GeO₂Sr, freestanding sheet; r2SCAN; conduction-band effective mass: 1.37 m0
Pt3Pd5 [Cmm2], +2% biaxial strain in the (001) plane, other dimensions held; PBEsol; average DOS within approximately ±0.2 eV of the Fermi level: 2.058 states/eV per atom; mean in-plane normal stress in the tension-positive convention: 9.238 GPa
ordered In₀.₇₅Al₀.₂₅N [C2/m], under uniaxial strain of +2% in the [010] direction; PBE; d_max from In to its first coordination shell: 2.432 Å; avg. transverse strain εT: -0.437 %
Li₂PbSi [P6₃/mmc]; PW91; cell volume per atom: 23 Å³/atom